Within r2SCAN on HSE06 geometries, the Zn_Ge defect in rutile GeO2 [P42/mnm] (charge -1, spin 1/2, about D2h symmetry, nucleus: Ge with 6 O at 1.84 to 1.93 Å, 2.87 Å from the atom with the most spin, mean of 2 alike) (remark: the isotropic part lacks core polarization) is found to have an isotropic ⁷³Ge hyperfine constant of 10.4 MHz and a uniaxial part (A∥ − A_iso)/2 of the Ge-73 hyperfine tensor of -0.13 MHz.

Within PBEsol on HSE06 geometries, Hg on Si's site in zinc-blende SiGe [F-43m] (an ordered alloy, charge 0, spin 1, about C3v symmetry, nucleus: Ge with 4 Si at 2.40 to 2.41 Å, 3.83 Å from the atom with the most spin, mean of 6 alike) (remark: the ground state is unsure; the isotropic part lacks core polarization) is found to have an isotropic ⁷³Ge hyperfine constant of -2.71 MHz and a uniaxial part (A∥ − A_iso)/2 of the Ge-73 hyperfine tensor of -0.89 MHz.

The Sb_Ge–Va_Ge center in Ge-I (at the measured lattice, charge -1, spin 1, about C3v symmetry, nucleus: Ge with 4 Ge at 2.45 to 2.50 Å, 2.5 Å from the atom with the most spin, mean of 6 alike) was studied in DD-PBE0 on HSE06 geometries (remark: the ground state is unsure; probably depends on the cell's size; the isotropic part lacks core polarization), where its isotropic ⁷³Ge hyperfine constant equals -5.57 MHz and its uniaxial part (A∥ − A_iso)/2 of the Ge-73 hyperfine tensor equals -1.29 MHz.